## Li₃AgTa₂Nb₂O₁₂ (Pn3̄)
DFT-HSE06 results
ion-clamped dielectric constant: 5.10
wavenumber of the lowest optical phonon at the Γ point: -94 1/cm
highest Γ-point phonon frequency including LO–TO splitting: 920 1/cm

## ZnInGaGeAs₄ (Pc)
DFT-HSE06 results
calculated VBM–CBM gap: 0.88 eV

## Os4GeSi3 (P4/mmm), (001) surface
DFT-PBEsol results
surface energy: 1.49 J/m2

## RuGaAl (Fdd2)
DFT-r2SCAN results
formation enthalpy: -0.62 eV atom⁻¹